Relaxed structures from a DFT study of interstitial Na at the 30° Shockley partial in Si (Fd-3m)

They can include metastable forms and reference structures, such as a clean host or a free molecule. Learned potentials proposed many of the starting structures, and made any amorphous part.

The defect in the perfect supercell (NaSi576), relaxed in r2SCAN:
577
Lattice="20.0042 -18.8602 0 20.0042 18.8602 0 0 0 15.3993" pbc="T T T"
Si 20.003 -16.501 0.001
Si 22.225 -15.718 0.002
Si 15.558 -13.356 0.001
Si 22.221 -13.361 0.003
Si 17.78 -12.572 0.001
Si 24.443 -12.576 0.004
Si 11.114 -10.214 -0.001
Si 17.778 -10.215 0.001
Si 24.427 -10.219 0.009
Si 13.336 -9.429 0
Si 19.999 -9.43 0.002
Si 26.642 -9.426 0.023
Si 13.336 -7.072 0.001
Si 20 -7.073 0.002
Si 26.657 -7.068 0.004
Si 8.892 -6.286 0
Si 15.558 -6.287 0.001
Si 22.222 -6.286 0.003
Si 28.876 -6.273 0.017
Si 8.892 -3.929 0
Si 15.559 -3.93 0.001
Si 22.224 -3.929 0.001
Si 28.886 -3.916 0.003
Si 35.57 -3.917 0.003
Si 4.447 -3.144 -0.001
Si 11.114 -3.144 0.001
Si 17.782 -3.145 0.001
Si 24.446 -3.141 0.002
Si 31.104 -3.117 0.02
Si 4.445 -0.787 0
Si 11.114 -0.787 0.001
Si 17.783 -0.788 0.001
Si 24.448 -0.784 0
Si 31.113 -0.763 0.006
Si 37.788 -0.78 0
Si 0.002 0.002 0
Si 6.668 -0.004 0.001
Si 13.337 -0.003 0.001
Si 20.005 -0.001 0.001
Si 26.67 0.004 0
Si 33.341 0.008 0.002
Si 6.664 2.353 0.002
Si 13.338 2.354 0.002
Si 20.007 2.356 0
Si 26.672 2.361 -0.001
Si 33.34 2.365 0
Si 8.887 3.134 0.002
Si 15.563 3.133 0.002
Si 22.229 3.143 0
Si 28.894 3.148 0
Si 35.563 3.147 0
Si 8.882 5.491 0.007
Si 15.57 5.49 0.004
Si 22.231 5.5 -0.001
Si 28.895 5.505 -0.001
Si 11.11 6.261 0.007
Si 17.79 6.282 0
Si 24.452 6.288 -0.001
Si 31.118 6.289 -0.001
Si 11.09 8.611 0.041
Si 17.797 8.638 0.002
Si 20.016 9.43 0
Si 26.675 9.432 -0.001
Si 13.36 11.822 0.039
Si 20.009 11.788 -0.001
Si 26.674 11.789 -0.001
Si 15.582 12.586 0.004
Si 22.229 14.931 -0.001
Si 17.789 15.724 -0.001
Si 13.407 9.38 0.12
Si 18.892 -15.716 1.926
Si 18.89 -13.359 1.926
Si 25.555 -13.362 1.928
Si 14.447 -12.571 1.925
Si 21.111 -12.574 1.928
Si 14.446 -10.214 1.925
Si 21.105 -10.217 1.929
Si 27.77 -10.221 1.934
Si 10.003 -9.429 1.924
Si 16.668 -9.429 1.926
Si 23.324 -9.429 1.933
Si 29.99 -9.428 1.946
Si 10.003 -7.072 1.925
Si 16.669 -7.072 1.926
Si 23.33 -7.072 1.929
Si 30.003 -7.07 1.928
Si 12.225 -6.286 1.925
Si 18.891 -6.287 1.927
Si 25.551 -6.283 1.931
Si 32.221 -6.272 1.944
Si 5.558 -3.929 1.924
Si 12.225 -3.929 1.926
Si 18.892 -3.931 1.926
Si 25.556 -3.926 1.927
Si 32.23 -3.915 1.931
Si 7.781 -3.144 1.925
Si 14.448 -3.145 1.926
Si 21.114 -3.143 1.926
Si 27.777 -3.135 1.93
Si 34.454 -3.136 1.927
Si 1.112 -0.785 1.925
Si 7.78 -0.787 1.926
Si 14.449 -0.788 1.926
Si 21.116 -0.786 1.925
Si 27.781 -0.778 1.926
Si 34.452 -0.779 1.926
Si 3.335 0 1.925
Si 10.003 -0.003 1.926
Si 16.672 -0.005 1.926
Si 23.337 0.001 1.925
Si 30.001 0.013 1.93
Si 36.675 0.004 1.925
Si 3.332 2.357 1.927
Si 10.002 2.354 1.928
Si 16.675 2.351 1.927
Si 23.34 2.358 1.924
Si 30.004 2.368 1.927
Si 36.673 2.361 1.925
Si 5.555 3.141 1.927
Si 12.226 3.134 1.929
Si 18.896 3.14 1.925
Si 25.561 3.145 1.924
Si 32.228 3.148 1.925
Si 12.226 5.49 1.934
Si 18.9 5.497 1.926
Si 25.563 5.502 1.924
Si 32.228 5.505 1.925
Si 7.773 6.282 1.931
Si 14.457 6.254 1.936
Si 21.121 6.286 1.924
Si 27.784 6.29 1.924
Si 21.125 8.643 1.925
Si 27.786 8.646 1.923
Si 16.705 9.434 1.934
Si 23.345 9.431 1.924
Si 16.681 11.792 1.932
Si 23.342 11.788 1.923
Si 18.903 12.576 1.926
Si 25.564 12.574 1.924
Si 18.897 14.934 1.925
Si 21.119 15.718 1.924
Si 14.505 8.605 2.012
Si 11.113 -10.214 3.849
Si 13.335 -9.429 3.85
Si 8.892 -6.286 3.849
Si 8.892 -3.929 3.85
Si 4.448 -3.143 3.849
Si 17.784 -0.791 3.85
Si 37.787 -0.783 3.849
Si 0.001 0.001 3.85
Si 33.34 0.005 3.85
Si 20.008 2.355 3.85
Si 26.672 2.361 3.85
Si 33.34 2.362 3.85
Si 22.229 3.143 3.849
Si 22.232 5.5 3.849
Si 28.895 5.506 3.85
Si 24.453 6.288 3.848
Si 31.117 6.29 3.85
Si 24.456 8.645 3.847
Si 26.677 9.432 3.848
Si 26.674 11.789 3.849
Si 22.233 12.575 3.849
Si 22.23 14.932 3.849
Si 17.785 15.72 3.849
Si 20.003 -16.502 3.85
Si 22.225 -15.717 3.851
Si 15.557 -13.357 3.85
Si 22.223 -13.36 3.852
Si 17.779 -12.573 3.851
Si 24.445 -12.574 3.853
Si 17.776 -10.216 3.852
Si 24.441 -10.217 3.854
Si 19.997 -9.43 3.853
Si 26.662 -9.429 3.856
Si 13.335 -7.072 3.85
Si 20 -7.073 3.852
Si 26.667 -7.072 3.852
Si 15.558 -6.287 3.851
Si 22.222 -6.285 3.853
Si 28.89 -6.283 3.853
Si 15.559 -3.93 3.851
Si 22.224 -3.928 3.852
Si 28.892 -3.925 3.85
Si 35.566 -3.925 3.85
Si 11.114 -3.145 3.851
Si 17.782 -3.147 3.851
Si 24.446 -3.141 3.852
Si 31.113 -3.134 3.853
Si 4.446 -0.786 3.85
Si 11.114 -0.788 3.851
Si 24.448 -0.784 3.85
Si 31.116 -0.777 3.85
Si 6.669 -0.001 3.851
Si 13.338 -0.005 3.852
Si 20.005 -0.002 3.85
Si 26.669 0.004 3.851
Si 6.667 2.356 3.852
Si 13.339 2.351 3.853
Si 8.89 3.14 3.852
Si 15.564 3.129 3.855
Si 28.893 3.15 3.851
Si 35.562 3.146 3.85
Si 8.888 5.497 3.853
Si 15.571 5.483 3.861
Si 11.111 6.281 3.854
Si 17.789 6.282 3.851
Si 11.112 8.638 3.858
Si 17.803 8.64 3.859
Si 13.331 9.434 3.871
Si 20.021 9.431 3.852
Si 13.342 11.792 3.856
Si 20.012 11.788 3.851
Si 15.564 12.578 3.852
Si 18.892 -15.716 5.775
Si 18.89 -13.359 5.776
Si 25.558 -13.361 5.777
Si 14.446 -12.572 5.775
Si 21.112 -12.574 5.776
Si 14.445 -10.215 5.775
Si 21.109 -10.216 5.777
Si 27.779 -10.218 5.777
Si 10.003 -9.429 5.774
Si 16.666 -9.43 5.776
Si 23.331 -9.429 5.777
Si 30.001 -9.429 5.776
Si 10.003 -7.072 5.775
Si 16.668 -7.073 5.776
Si 23.334 -7.072 5.776
Si 30.005 -7.071 5.775
Si 12.225 -6.287 5.775
Si 18.89 -6.287 5.776
Si 25.556 -6.285 5.776
Si 32.226 -6.282 5.774
Si 5.559 -3.928 5.774
Si 12.225 -3.93 5.775
Si 18.892 -3.93 5.776
Si 25.558 -3.927 5.776
Si 32.229 -3.923 5.774
Si 7.781 -3.144 5.775
Si 14.448 -3.147 5.776
Si 21.113 -3.143 5.776
Si 27.78 -3.14 5.775
Si 34.452 -3.139 5.773
Si 1.112 -0.785 5.774
Si 7.78 -0.787 5.775
Si 14.45 -0.79 5.776
Si 21.116 -0.786 5.775
Si 27.782 -0.782 5.774
Si 34.452 -0.781 5.774
Si 3.335 0 5.775
Si 10.003 -0.002 5.776
Si 16.674 -0.01 5.776
Si 23.337 0.001 5.775
Si 30.003 0.007 5.774
Si 36.675 0.003 5.774
Si 16.678 2.345 5.775
Si 3.333 2.357 5.776
Si 10.003 2.355 5.776
Si 23.339 2.358 5.774
Si 30.005 2.363 5.774
Si 36.673 2.36 5.774
Si 5.556 3.142 5.776
Si 12.226 3.138 5.776
Si 18.898 3.139 5.775
Si 25.561 3.146 5.774
Si 32.228 3.147 5.774
Si 12.227 5.495 5.776
Si 18.901 5.496 5.774
Si 25.563 5.503 5.774
Si 32.228 5.504 5.774
Si 7.776 6.285 5.777
Si 14.45 6.28 5.775
Si 21.123 6.285 5.774
Si 27.784 6.291 5.774
Si 14.458 8.639 5.775
Si 21.131 8.642 5.773
Si 27.786 8.647 5.774
Si 16.679 9.432 5.774
Si 23.35 9.431 5.773
Si 16.678 11.789 5.773
Si 23.344 11.788 5.773
Si 18.9 12.576 5.773
Si 25.565 12.575 5.774
Si 18.896 14.933 5.773
Si 21.119 15.718 5.774
Si 20.003 -16.502 7.7
Si 22.226 -15.717 7.7
Si 15.557 -13.357 7.7
Si 22.223 -13.36 7.701
Si 17.779 -12.573 7.7
Si 24.446 -12.574 7.7
Si 11.114 -10.214 7.699
Si 17.776 -10.216 7.7
Si 24.442 -10.217 7.7
Si 13.335 -9.429 7.7
Si 19.997 -9.43 7.7
Si 26.663 -9.429 7.698
Si 13.336 -7.072 7.7
Si 20 -7.073 7.701
Si 26.668 -7.072 7.7
Si 8.893 -6.286 7.7
Si 15.558 -6.287 7.701
Si 22.222 -6.286 7.7
Si 28.89 -6.283 7.697
Si 8.892 -3.929 7.7
Si 15.559 -3.931 7.701
Si 22.224 -3.929 7.7
Si 28.893 -3.925 7.699
Si 35.567 -3.925 7.696
Si 4.448 -3.143 7.699
Si 11.114 -3.145 7.7
Si 17.782 -3.147 7.702
Si 24.446 -3.141 7.699
Si 31.114 -3.135 7.695
Si 4.446 -0.786 7.699
Si 11.114 -0.788 7.7
Si 17.784 -0.791 7.701
Si 24.448 -0.784 7.699
Si 31.116 -0.778 7.697
Si 37.787 -0.783 7.698
Si 0.001 0.001 7.699
Si 6.669 -0.001 7.7
Si 13.338 -0.006 7.7
Si 20.005 -0.002 7.7
Si 26.669 0.004 7.698
Si 33.34 0.005 7.697
Si 6.667 2.356 7.7
Si 13.339 2.351 7.699
Si 20.008 2.355 7.7
Si 26.672 2.361 7.698
Si 33.34 2.362 7.699
Si 8.89 3.14 7.7
Si 15.565 3.129 7.697
Si 22.229 3.143 7.7
Si 28.893 3.15 7.697
Si 35.562 3.146 7.699
Si 8.889 5.497 7.7
Si 15.571 5.483 7.69
Si 22.232 5.5 7.699
Si 28.895 5.506 7.698
Si 11.112 6.281 7.698
Si 17.79 6.282 7.697
Si 24.453 6.288 7.699
Si 31.117 6.289 7.699
Si 11.112 8.638 7.693
Si 17.804 8.64 7.688
Si 24.456 8.645 7.699
Si 13.332 9.434 7.679
Si 20.021 9.431 7.694
Si 26.677 9.432 7.699
Si 13.342 11.792 7.692
Si 20.013 11.788 7.696
Si 26.675 11.789 7.699
Si 15.565 12.578 7.695
Si 22.234 12.575 7.697
Si 22.23 14.932 7.698
Si 17.785 15.72 7.697
Si 14.506 8.605 9.539
Si 18.892 -15.716 9.624
Si 18.89 -13.359 9.625
Si 25.556 -13.362 9.625
Si 14.447 -12.571 9.624
Si 21.112 -12.574 9.625
Si 14.446 -10.214 9.625
Si 21.106 -10.217 9.624
Si 27.772 -10.221 9.62
Si 10.004 -9.429 9.624
Si 16.668 -9.429 9.626
Si 23.325 -9.429 9.62
Si 29.991 -9.428 9.605
Si 10.003 -7.072 9.625
Si 16.669 -7.073 9.626
Si 23.331 -7.072 9.625
Si 30.003 -7.07 9.621
Si 12.225 -6.287 9.625
Si 18.891 -6.287 9.626
Si 25.552 -6.284 9.621
Si 32.222 -6.273 9.604
Si 5.558 -3.929 9.624
Si 12.226 -3.93 9.625
Si 18.893 -3.931 9.626
Si 25.556 -3.926 9.624
Si 32.23 -3.916 9.618
Si 7.781 -3.144 9.624
Si 14.448 -3.145 9.626
Si 21.114 -3.143 9.626
Si 27.778 -3.136 9.62
Si 34.455 -3.136 9.619
Si 1.113 -0.785 9.623
Si 7.78 -0.787 9.625
Si 14.449 -0.788 9.626
Si 21.116 -0.787 9.625
Si 27.781 -0.779 9.622
Si 34.453 -0.779 9.622
Si 3.335 0 9.624
Si 10.003 -0.004 9.625
Si 16.672 -0.005 9.625
Si 23.338 0.001 9.625
Si 30.001 0.013 9.617
Si 36.676 0.004 9.623
Si 3.332 2.357 9.625
Si 10.002 2.353 9.625
Si 16.675 2.351 9.624
Si 23.34 2.358 9.624
Si 30.004 2.368 9.621
Si 36.674 2.361 9.624
Si 5.555 3.141 9.625
Si 12.226 3.133 9.623
Si 18.896 3.14 9.624
Si 25.561 3.145 9.624
Si 32.228 3.148 9.623
Si 12.226 5.49 9.617
Si 18.9 5.497 9.622
Si 25.563 5.502 9.624
Si 32.229 5.505 9.624
Si 7.774 6.282 9.623
Si 14.457 6.254 9.614
Si 21.121 6.286 9.623
Si 27.785 6.289 9.624
Si 21.125 8.643 9.622
Si 27.786 8.646 9.624
Si 16.706 9.434 9.613
Si 23.346 9.431 9.623
Si 16.683 11.791 9.615
Si 23.342 11.788 9.623
Si 18.904 12.576 9.62
Si 25.564 12.574 9.624
Si 18.898 14.934 9.621
Si 21.12 15.719 9.623
Si 13.408 9.38 11.43
Si 20.003 -16.501 11.549
Si 22.225 -15.718 11.55
Si 15.558 -13.356 11.549
Si 17.78 -12.572 11.55
Si 24.444 -12.576 11.549
Si 11.114 -10.214 11.549
Si 24.427 -10.218 11.545
Si 13.336 -9.429 11.55
Si 26.642 -9.426 11.531
Si 26.657 -7.068 11.549
Si 8.892 -6.286 11.549
Si 28.877 -6.273 11.534
Si 8.892 -3.929 11.55
Si 28.887 -3.916 11.547
Si 35.57 -3.917 11.543
Si 4.447 -3.144 11.549
Si 24.446 -3.141 11.55
Si 31.105 -3.116 11.529
Si 4.445 -0.787 11.549
Si 24.448 -0.784 11.549
Si 31.113 -0.763 11.542
Si 37.788 -0.78 11.548
Si 0.002 0.002 11.548
Si 6.668 -0.003 11.55
Si 26.67 0.004 11.549
Si 33.341 0.008 11.546
Si 20.007 2.356 11.549
Si 26.672 2.361 11.549
Si 33.34 2.364 11.548
Si 15.563 3.133 11.549
Si 22.229 3.143 11.549
Si 28.894 3.148 11.548
Si 35.563 3.147 11.549
Si 8.882 5.491 11.547
Si 15.57 5.49 11.547
Si 22.231 5.5 11.548
Si 28.895 5.504 11.549
Si 11.11 6.261 11.545
Si 17.79 6.281 11.548
Si 24.452 6.288 11.548
Si 31.118 6.289 11.549
Si 11.091 8.611 11.511
Si 17.798 8.638 11.544
Si 24.454 8.645 11.548
Si 20.016 9.431 11.546
Si 26.675 9.432 11.549
Si 13.361 11.821 11.51
Si 20.01 11.788 11.547
Si 26.674 11.789 11.549
Si 15.583 12.586 11.542
Si 22.232 12.574 11.548
Si 22.229 14.931 11.548
Si 17.789 15.723 11.547
Si 22.221 -13.361 11.55
Si 17.778 -10.215 11.55
Si 20 -9.43 11.551
Si 13.336 -7.072 11.55
Si 20.001 -7.073 11.551
Si 15.558 -6.287 11.551
Si 22.223 -6.286 11.55
Si 15.559 -3.93 11.551
Si 22.224 -3.929 11.551
Si 11.114 -3.144 11.55
Si 17.782 -3.145 11.551
Si 11.114 -0.787 11.55
Si 17.783 -0.789 11.55
Si 13.337 -0.004 11.551
Si 20.005 -0.002 11.55
Si 6.664 2.353 11.55
Si 13.338 2.353 11.55
Si 8.888 3.135 11.55
Si 18.895 -15.713 13.475
Si 18.892 -13.356 13.475
Si 25.544 -13.374 13.476
Si 14.447 -12.572 13.474
Si 21.114 -12.573 13.476
Si 27.674 -10.253 13.477
Si 14.446 -10.215 13.475
Si 21.109 -10.216 13.476
Si 29.864 -9.479 13.475
Si 10.003 -9.429 13.474
Si 16.668 -9.43 13.475
Si 23.329 -9.428 13.476
Si 10.003 -7.072 13.474
Si 16.669 -7.073 13.476
Si 23.331 -7.071 13.476
Si 29.958 -7.038 13.475
Si 12.225 -6.286 13.475
Si 18.891 -6.287 13.476
Si 25.552 -6.282 13.476
Si 32.228 -6.135 13.474
Si 5.558 -3.929 13.474
Si 12.226 -3.929 13.475
Si 18.892 -3.93 13.476
Si 25.556 -3.925 13.475
Si 32.229 -3.813 13.474
Si 7.781 -3.144 13.475
Si 14.448 -3.145 13.475
Si 21.114 -3.143 13.475
Si 27.777 -3.136 13.475
Si 34.476 -3.117 13.473
Si 1.11 -0.787 13.474
Si 7.779 -0.787 13.475
Si 14.449 -0.788 13.475
Si 21.116 -0.786 13.475
Si 27.781 -0.779 13.474
Si 34.459 -0.764 13.473
Si 3.333 -0.004 13.475
Si 10.003 -0.003 13.475
Si 16.672 -0.004 13.475
Si 23.338 0.001 13.475
Si 30.002 0.008 13.474
Si 36.682 0.011 13.473
Si 3.328 2.352 13.475
Si 10.001 2.354 13.476
Si 16.675 2.352 13.475
Si 23.34 2.358 13.474
Si 30.005 2.365 13.474
Si 36.676 2.366 13.474
Si 5.55 3.132 13.476
Si 12.225 3.136 13.476
Si 18.896 3.14 13.474
Si 25.561 3.145 13.474
Si 32.228 3.147 13.474
Si 12.226 5.494 13.475
Si 18.9 5.497 13.474
Si 25.563 5.502 13.473
Si 32.229 5.504 13.474
Si 7.764 6.256 13.476
Si 14.456 6.261 13.475
Si 21.121 6.286 13.473
Si 27.784 6.289 13.473
Si 14.495 8.612 13.475
Si 21.123 8.643 13.473
Si 27.785 8.646 13.473
Si 16.699 9.432 13.473
Si 23.344 9.431 13.473
Na 12.223 10.218 13.474
Si 16.677 11.789 13.473
Si 23.342 11.788 13.473
Si 18.9 12.576 13.473
Si 25.564 12.574 13.473
Si 18.896 14.933 13.473
Si 21.119 15.717 13.473
Si 24.454 8.645 15.398
Si 22.231 12.574 15.398
